{"formula": "RuWN", "sg": "P4/nmm", "xc": "GGA-PBEsol", "formation energy [eV per atom]": -0.14}
{"formula": "Ta", "sg": "Im-3m", "xc": "GGA-PBE", "density of states within about 0.2 eV of the Fermi level [states/eV per atom]": 1.305, "mean Fermi velocity [10⁵ m/s]": 6.111, "Drude plasma energy (mean over directions) [eV]": 9.081, "resistivity times mean free path, ρλ (mean over directions) [10⁻¹⁶ Ω m²]": 4.137, "observed": "plasma energy = 6.2 eV"}